{"compound": "AgNCO", "space_group": "Cmcm", "method": "LDA", "remark": "doubtful: it relaxed to a cell whose proportions differ from the given one's by over 8%", "V/N [Å3/atom]": 13}
{"compound": "ordered WNbGe₀.₅Si₃.₅", "space_group": "P4mm", "method": "MACE-MPA-0 (machine-learned potential)", "V/N [Å3/atom]": 14}